First-principles data

[HISS] H at an interstitial site in amorphous In-Ga-Zn oxide (In:Ga:Zn = 2:1:2 at. ratio), number of atoms: 161, sample index: 6, Fermi level: CBM, reference: ½H2 (remark: a learned potential made the glass; not checked against measurements): site-minimum formation energy, charge +1 = -0.89 eV, E_form at the most stable site (q = -1, hydride only for q = -1) = 0.66 eV, E_form at the most stable site (OH beside 2 trapped e⁻, q = -1) = -0.48 eV
[DD-PBE0] H at an interstitial site in amorphous In-Ga-Zn oxide (In:Ga:Zn = 3:2:1 at. ratio), number of atoms: 174, sample index: 1, Fermi level: CBM, reference: ½H2 (remark: a learned potential made the glass; not checked against measurements; includes a lasting rearrangement of the glass): E_form at the most stable site (OH beside 2 trapped e⁻, q = -1) = -0.42 eV
[HISS] amorphous InGaZnO4 containing an H_i defect, number of atoms: 168, sample index: 5, Fermi level: CBM, reference: ½H2 (remark: a learned potential made the glass; not checked against measurements; includes a lasting rearrangement of the glass): E_form at the most stable site (OH beside 2 trapped e⁻, q = -1) = -0.85 eV
[r2SCAN meta-GGA] oxygen vacancy in amorphous indium–gallium–zinc oxide (In:Ga:Zn atomic ratio 5:1:3), number of atoms: 168, sample index: 1, Fermi level: CBM, reference: ½O2 (remark: a learned potential made the glass; not checked against measurements; corrected for the glass's own relaxation): site-minimum formation energy, charge +2 = 1.40 eV
[DD-PBE0] an O vacancy in amorphous In-Ga-Zn oxide (In:Ga:Zn = 4:2:3), 168-atom sample no. 3, Fermi level at the conduction band minimum, against ½O2 (remark: a learned potential made the glass; not checked against measurements): site-minimum formation energy, charge 0 = 2.37 eV
[HSE06 hybrid DFT] oxygen vacancy in amorphous indium–gallium–zinc oxide (In:Ga:Zn atomic ratio 1:1:4), number of atoms: 156, sample index: 1, Fermi level: CBM, reference: ½O2 (remark: a learned potential made the glass; not checked against measurements): site-minimum formation energy, charge +2 = 2.20 eV, site-minimum formation energy, charge 0 = 2.29 eV
[HSE06 (relaxed in HSE06)] O-vacancy defect in an a-In-Zn-O film composition of In:Zn = 1:2 (atomic), number of atoms: 156, sample index: 2, Fermi level: CBM, reference: ½O2 (remark: a learned potential made the glass; not checked against measurements; corrected for the glass's own relaxation): site-minimum formation energy, charge +2 = 1.60 eV, site-minimum formation energy, charge 0 = 2.28 eV
[HISS] amorphous indium zinc oxide (In:Zn = 2:1 in atomic ratio) with interstitial hydrogen, number of atoms: 168, sample index: 1, Fermi level: CBM, reference: ½H2 (remark: a learned potential made the glass; not checked against measurements): site-minimum formation energy, charge +1 = -1.16 eV, E_form at the most stable site (q = -1, hydride only for q = -1) = 0.75 eV